Compound	System	Method	Remark	Bonded F–Xe distance [Å]	H···A contact length of the accepted hydrogen bond (D = O) [Å]	Vertical offset Δz from the highest non-H atom of the pre-adsorption surface [Å]
amorphous HfO2 with 6.7 OH per nm²	F atom (bonded to Xe; accepting an H bond from O) of intact adsorbed XeF2, coverage 0.84 per nm²	r2SCAN+rVV10	one small patch, and a learned potential made the glass; at best metastable, as a reacted form is lower	1.99	1.93	0.5